Calculated properties

| compound | symmetry | case | method | result |
|---|---|---|---|---|
| rhombohedral ordered Si0.5Ge0.5 | R3 | under an applied pressure of 5 GPa | DFT-HSE06 | DOS near EF (about ±0.2 eV) 0.046 states/eV per atom |
| cubic Lu2B | Fm-3m | - | PBEsol+U | DOS near EF (about ±0.2 eV) 0.774 states/eV per atom; average Fermi velocity 3.573 10⁵ m/s |
| tetragonal Bi2Pb4O | I4/mmm | in the unit cell of Ca4Bi2O | DFT-PBEsol | DOS near EF (about ±0.2 eV) 0.253 states/eV per atom |
| tetragonal PdRhTi4 | P4/mmm | -1% equibiaxial strain in (001) | AM05 | DOS near EF (about ±0.2 eV) 0.692 states/eV per atom; energy relative to the unstrained structure 1.842 meV atom⁻¹; direction-averaged in-plane stress σip (positive for tension) -1.975 GPa |
| delta′-Ti2N | I41/amd | +2% (001) biaxial strain, out-of-plane dimension fixed | AM05 | DOS near EF (about ±0.2 eV) 0.456 states/eV per atom |
| monoclinic PbNiZr2 | P21/m | in the unit cell of Zr2NiGe | vdW-DF-C09 | DOS near EF (about ±0.2 eV) 0.958 states/eV per atom |
| AlV2C MAX phase | - | -1% equibiaxial strain in (10-10) | vdW-DF-cx | DOS near EF (about ±0.2 eV) 0.551 states/eV per atom; energy relative to the unstrained structure 3.106 meV atom⁻¹; direction-averaged in-plane stress σip (positive for tension) -4.114 GPa |
| β-CuPd | - | - | DFT-r2SCAN | DOS near EF (about ±0.2 eV) 0.819 states/eV per atom; average Fermi velocity 3.448 10⁵ m/s; directionally averaged bare plasma frequency 5.968 eV; mean ρ0 × λ over crystal directions 9.697 10⁻¹⁶ Ω m² |
| SrLaCdIn | F-43m | - | r²SCAN-L | DOS near EF (about ±0.2 eV) 0.625 states/eV per atom; average Fermi velocity 3.731 10⁵ m/s |
| tetragonal AuCaSi3 | I4mm | - | DFT (LDA) | DOS near EF (about ±0.2 eV) 0.268 states/eV per atom |
| tetragonal PdMgSrSi2 | I-4m2 | - | DFT-r2SCAN | DOS near EF (about ±0.2 eV) 0.299 states/eV per atom; directionally averaged bare plasma frequency 4.401 eV; ωp (basal plane) 4.444 eV; ωp ∥ c 4.314 eV; mean ρ0 × λ over crystal directions 18.20 10⁻¹⁶ Ω m²; ab-plane ρ × λ 18.49 10⁻¹⁶ Ω m² |
| orthorhombic Cu3SbS2Te2 | Cmm2 | - | DFT (LDA) | DOS near EF (about ±0.2 eV) 0.288 states/eV per atom |
| tetragonal Al5Ni4Ti | P4/mmm | - | rSCAN | DOS near EF (about ±0.2 eV) 0.467 states/eV per atom |
| HfMoS3Te | P3m1 | - | MS-PBEl | DOS near EF (about ±0.2 eV) 0.577 states/eV per atom |
| tetragonal NiLaCa2Ba | P4/mmm | - | DFT-r2SCAN | DOS near EF (about ±0.2 eV) 0.859 states/eV per atom; directionally averaged bare plasma frequency 2.259 eV; ωp (basal plane) 2.034 eV; ωp ∥ c 2.652 eV; mean ρ0 × λ over crystal directions 32.80 10⁻¹⁶ Ω m²; ab-plane ρ × λ 40.57 10⁻¹⁶ Ω m² |
| monoclinic Al6Ag | C2/m | in the unit cell of CuAl6 | DFT-PBEsol | DOS near EF (about ±0.2 eV) 0.385 states/eV per atom |
| rhombohedral CuCo3NbTa | R3m | -1.5% equibiaxial strain in (0001) | LDA (VWN) | DOS near EF (about ±0.2 eV) 1.262 states/eV per atom |
| tetragonal ZnCaGe | P4/nmm | - | DFT-r2SCAN | DOS near EF (about ±0.2 eV) 0.171 states/eV per atom; mean ρ0 × λ over crystal directions 61.08 10⁻¹⁶ Ω m²; ab-plane ρ × λ 44.53 10⁻¹⁶ Ω m² |
| InGeTe2 | R-3m | +3% biaxial strain in the (0001) plane | DFT-PBEsol | DOS near EF (about ±0.2 eV) 0.427 states/eV per atom; average Fermi velocity 7.624 10⁵ m/s; directionally averaged bare plasma frequency 5.444 eV; ωp (basal plane) 5.252 eV; ωp ∥ c 5.809 eV; mean ρ0 × λ over crystal directions 15.18 10⁻¹⁶ Ω m² |
| trigonal Zn2LaBaSi2 | P-3m1 | +1% equibiaxial strain in (0001) | MS1 | DOS near EF (about ±0.2 eV) 0.515 states/eV per atom |
| trigonal Cu3Hg2Ag | P-3m1 | - | DFT-r2SCAN | DOS near EF (about ±0.2 eV) 0.277 states/eV per atom |
| Sc2Co3Ga | R-3m | +1% uniaxial strain along [1-100], other dimensions held | optB88-vdW | DOS near EF (about ±0.2 eV) 1.167 states/eV per atom |
| hexagonal AlZrGe | P-62m | - | DFT-HSE06 | DOS near EF (about ±0.2 eV) 0.515 states/eV per atom |
| trigonal VSnS3Se | P3m1 | in the unit cell of SnTaS3Se | DFT-HSE06 | DOS near EF (about ±0.2 eV) 0.059 states/eV per atom; spin polarization near EF 20.71 %; largest local magnetic moment (spin contribution) 1.185 μ_B |